DFT results

r²SCAN+rVV10 run on RuAuSb6 in C2/m finished: cell volume per atom = 26.4 Å^3/atom
r²SCAN+rVV10 run on C4H7NO4 in P21 finished: C 2p orbital occupancy per atom = 2.4, barycentre of the filled part of the C 2p band referenced to the valence band edge Ev = -5.25 eV, H 1s orbital occupancy per atom = 0.6, barycentre of the filled part of the H 1s band referenced to the valence band edge Ev = -6.05 eV, O 2p orbital occupancy per atom = 4.7, barycentre of the filled part of the O 2p band referenced to the valence band edge Ev = -3.10 eV
r2SCAN run on RbSc5S8 in C2/m finished: effective hole mass along a direction 6° from the a axis = 0.50 m_0, mh* along b = 0.63 m_0, hole effective mass at 6° from the normal to the ab plane = 4.4 m_0
r2SCAN run on La3Ir3Sb4 in I-43d finished: La 5d partial density of states at the Fermi level per eV per La atom = 0.61, La 4f partial density of states at the Fermi level per eV per La atom = 0.089, Ir 5d partial density of states at the Fermi level per eV per Ir atom = 0.67, Sb 5s partial density of states at the Fermi level per eV per Sb atom = 0.023, Sb 5p partial density of states at the Fermi level per eV per Sb atom = 0.57
r²SCAN+rVV10 shifted to the HSE06 gap run on BaBeCl4 in Pnna finished: direct absorption edge (α = 1 μm⁻¹) = 7.29 eV, computed absorption threshold measured from the band-gap energy = 0.41 eV, direct absorption edge (α = 10 μm⁻¹) = 7.70 eV, optical absorption coefficient for vertical transitions at a wavelength of 589 nm = 0.00 per μm, photovoltaic efficiency limit of a 0.5 μm film from direct optical transitions = 0.0 %
r2SCAN run on Ca2Ni4SbAs3 in P-4m2 finished: ⟨V_Bader⟩(Ca) = 13.3 Å3, ⟨V_Bader⟩(Ni) = 14.5 Å3, ⟨V_Bader⟩(Sb) = 22.3 Å3, ⟨V_Bader⟩(As) = 21.3 Å3
r2SCAN run on HfAu4Zn2 in R-3m finished: Hf 5d orbital occupancy per atom = 3.4, occupied Hf 5d band centre relative to EF = -3.22 eV, Au 5d orbital occupancy per atom = 9.7, occupied Au 5d band centre relative to EF = -4.97 eV, Zn 3d orbital occupancy per atom = 10, occupied Zn 3d band centre relative to EF = -7.84 eV
HSE06 run on Ca2AlRhO5 in Cmc21 finished: computed electronic band gap = 3.45 eV
r2SCAN run on BaBi2F8 in C2/m finished: shortest Bi–F bond length = 2.32 angstrom, shortest Ba–F bond length = 2.71 angstrom
r²SCAN with spin–orbit coupling run on Mg2Co3O8 in P63mc finished: magnetocrystalline anisotropy constant = 0.026 MJ/m³, magnetocrystalline anisotropy (MCA) = 0.0069 meV per magnetic atom, spin magnetization = 0.27 T
r²SCAN+rVV10 run on RuS3Cl8 in P-1 finished: average net Bader charge per Ru atom = 0.86 e, average net Bader charge per S atom = 0.44 e, average net Bader charge per Cl atom = -0.27 e
r2SCAN run on La4CoSn2 in I4/mmm finished: cell volume per atom = 31.8 Å^3/atom